Within DFT (r2SCAN), trigonal BaLaAl₂Ge₂ in P3̄m1 is found to have an electronic density of states at the Fermi level N(E_F) of 0.40 per eV per atom.
Within DFT (r2SCAN), hexagonal ZrIrGa in P6̄2m is found to have an electronic density of states at the Fermi level N(E_F) of 0.49 per eV per atom.
Within DFT (r2SCAN), MgPdGa3 in P21/c is found to have an electronic density of states at the Fermi level N(E_F) of 0.30 per eV per atom.
monoclinic Ir₆InB₅ in C2/m was studied in DFT (r2SCAN), where its electronic density of states at the Fermi level N(E_F) equals 0.35 per eV per atom.
hexagonal Ta₄GaGeC₂ in P6̄m2 was studied in DFT (r2SCAN), where its electronic density of states at the Fermi level N(E_F) equals 0.34 per eV per atom.
Within DFT (r2SCAN), Fe4CoB2P in I4/mcm is found to have an electronic density of states at the Fermi level N(E_F) of 0.79 per eV per atom.
Within DFT (r2SCAN), orthorhombic Y₂Ni₄Zn₅ in Fmmm is found to have an electronic density of states at the Fermi level N(E_F) of 0.51 per eV per atom.
tetragonal Sr₂Ir₃PtAs₄ in P4̄m2 was studied in DFT (r2SCAN), where its electronic density of states at the Fermi level N(E_F) equals 0.44 per eV per atom.
Within DFT (r2SCAN), tetragonal MgCrAu₁₄ in P4/mmm is found to have an electronic density of states at the Fermi level N(E_F) of 0.30 per eV per atom.
tetragonal MgRh₂Ge₂ in I4/mmm was studied in DFT (r2SCAN), where its electronic density of states at the Fermi level N(E_F) equals 0.34 per eV per atom.
Within DFT (r2SCAN), rhombohedral Mn₃PaSe₆ in R3 is found to have an electronic density of states at the Fermi level N(E_F) of 0.38 per eV per atom.
Within DFT (r2SCAN), monoclinic Au₂P₃ in C2/m is found to have an electronic density of states at the Fermi level N(E_F) of 0.015 per eV per atom.
Within r²SCAN+rVV10, triclinic AgRh₂F₁₂ in P1̄ is found to have an electronic density of states at the Fermi level N(E_F) of 0.17 per eV per atom.
Within DFT (r2SCAN), tetragonal Cu₄Au₄Zn in I4/mmm is found to have an electronic density of states at the Fermi level N(E_F) of 0.28 per eV per atom.
orthorhombic LaBi₂F₁₁ in Ibam was studied in DFT (r2SCAN), where its electronic density of states at the Fermi level N(E_F) equals 0.079 per eV per atom.
YPtAu2 in I-4m2 was studied in DFT (r2SCAN), where its electronic density of states at the Fermi level N(E_F) equals 0.27 per eV per atom.